Calculated properties

At the r2SCAN level, YCuZn (space group P-62m) shows a ρλ product along the least favorable axis of 20.9 ×10⁻¹⁶ Ω m².

At the r2SCAN level, Ag13 Al2 (space group #2) shows a ρλ product along the least favorable axis of 13.0 ×10⁻¹⁶ Ω m².

According to r2SCAN, Mo1 Ru1 Zr2 (space group #123) has a ρλ product along the least favorable axis of 8.93 ×10⁻¹⁶ Ω m².

According to r2SCAN, SrCaY2 (space group P4mm) has a ρλ product along the least favorable axis of 137 ×10⁻¹⁶ Ω m² and a charge-current spin polarization Pj of -35 %.

According to r2SCAN, Mg3Rh5 (space group Cmmm) has a ρλ product along the least favorable axis of 17.6 ×10⁻¹⁶ Ω m².

At the r2SCAN level, Ag1 Sc3 Zr2 (space group #123) shows a ρλ product along the least favorable axis of 20.7 ×10⁻¹⁶ Ω m².

At the r2SCAN level, Ga4 Rh5 Sr2 (space group #69) shows a ρλ product along the least favorable axis of 36.1 ×10⁻¹⁶ Ω m².

At the r2SCAN level, B1 Ni1 Ru2 Y1 (space group #123) shows a ρλ product along the least favorable axis of 23.5 ×10⁻¹⁶ Ω m² and a charge-current spin polarization Pj of -15 %.

At the r2SCAN level, Cu1 Ga4 Pd1 Y2 (space group #38) shows a ρλ product along the least favorable axis of 34.0 ×10⁻¹⁶ Ω m².

At the r2SCAN level, Mg2 Pd8 Ta1 (space group #12) shows a ρλ product along the least favorable axis of 23.6 ×10⁻¹⁶ Ω m².

At the r2SCAN level, CoNi2 (space group Pm) shows a ρλ product along the least favorable axis of 9.07 ×10⁻¹⁶ Ω m² and a charge-current spin polarization Pj of 64 %.

According to r2SCAN+rVV10, EuAgBi (space group P63/mmc) has a ρλ product along the least favorable axis of 127 ×10⁻¹⁶ Ω m² and a charge-current spin polarization Pj of 96 %.

According to r2SCAN, Bi1 N1 Ti3 (space group #63) has a ρλ product along the least favorable axis of 27.8 ×10⁻¹⁶ Ω m².

At the r2SCAN level, Co3 Dy2 Si5 (space group #72) shows a ρλ product along the least favorable axis of 27.3 ×10⁻¹⁶ Ω m² and a charge-current spin polarization Pj of 14 %.

At the r2SCAN level, Cu3 Ga8 Lu3 (space group #71) shows a ρλ product along the least favorable axis of 32.9 ×10⁻¹⁶ Ω m².

According to r2SCAN+rVV10, BaCuBi3 (space group Pmn21) has a ρλ product along the least favorable axis of 24.3 ×10⁻¹⁶ Ω m².

At the r2SCAN level, Ca1 Ga6 Mg2 (space group #191) shows a ρλ product along the least favorable axis of 15.4 ×10⁻¹⁶ Ω m².

At the r2SCAN+rVV10 level, Ag4 Ga1 Te5 (space group #87) shows a ρλ product along the least favorable axis of 17.2 ×10⁻¹⁶ Ω m².

According to r2SCAN, Co2 Te5 (space group #15) has a ρλ product along the least favorable axis of 42.4 ×10⁻¹⁶ Ω m² and a charge-current spin polarization Pj of 74 %.

At the r2SCAN level, Ba1 Ga1 Mg1 Pd1 (space group #160) shows a ρλ product along the least favorable axis of 39.4 ×10⁻¹⁶ Ω m².

According to r2SCAN, Ca1 Pt1 Sn2 (space group #63) has a ρλ product along the least favorable axis of 22.2 ×10⁻¹⁶ Ω m².

According to r2SCAN+rVV10, AuRhTe4 (space group C2/m) has a ρλ product along the least favorable axis of 53.0 ×10⁻¹⁶ Ω m².

According to r2SCAN, Al1 N1 V2 (space group #194) has a ρλ product along the least favorable axis of 42.5 ×10⁻¹⁶ Ω m².

At the r2SCAN level, La3Cu2Au4 (space group C2/m) shows a ρλ product along the least favorable axis of 18.8 ×10⁻¹⁶ Ω m².